When the (O_C + Mg_Si) complex in 4H-silicon carbide (4H polytype, charge +1, spin 1/2, on the hexagonal site of C and the quasi-cubic site of Si, about C1 symmetry, nucleus: Si with 4 C at 1.85 to 1.89 Å, 1.85 Å from the atom with the most spin, the lower in isotropic coupling's size of 2 such) is calculated with HSE06 (remark: the isotropic part lacks core polarization), the ²⁹Si A-tensor principal component of least magnitude is 28.2 MHz, the median-magnitude eigenvalue of A(²⁹Si) is 28.6 MHz and the ²⁹Si HF tensor principal value Aii (largest in magnitude) is 29.7 MHz.